First-principles data

We ran MACE-MPA-0+D3(BJ) (machine-learned potential) on Bi1 O3 Sr1 in R3 and found that its K0 is 86 GPa. We ran EAM (force field) on Co3Ni8 in C2/m and found that its K0 is 190 GPa. We ran MACE-MPA-0 (machine-learned potential) on Cr5WOs2S8 in P1 and found that its K0 is 105 GPa. When Ir1 Ni3 Sc2 in R-3m is calculated with PET-OMat-S (machine-learned potential), the K0 is 156 GPa. When Co1 Cu3 Mn4 Zn8 in Fmmm is calculated with SevenNet-0 (machine-learned potential) (remark: doubtful: it relaxed to a cell whose proportions differ from the given one's by over 8%), the K0 is 89 GPa. When Ca2Zn4AlSn3 in C222 is calculated with MACE-MPA-0 (machine-learned potential), the K0 is 47 GPa. We ran EAM (force field) on Al2 Mo2 Ta1 W3 in Pmm2 and found that its K0 is 247 GPa. When Be1 Cs4 P2 in R-3m is calculated with PBEsol, the K0 is 16 GPa. We ran PBEsol on O8 Sn1 Zr3 in P-43m and found that its K0 is 225 GPa. When O12 Ta1 Y6 in R-3 is calculated with PBEsol, the K0 is 161 GPa. We ran PET-OMat-S (machine-learned potential) on MgAs2P2 in P21/c and found that its K0 is 48 GPa. When Zr2PtNi2 in P4/mbm is calculated with MACE-MPA-0 (machine-learned potential), the K0 is 153 GPa.